DFT results

MoS2 [P6_3/mmc, no. 194], 2H, tensile loading ∥ [10-10], uniaxial stress state / r2SCAN+rVV10 (remark: not checked against measurements) / engineering strain at the peak of the tensile stress–strain curve 25 %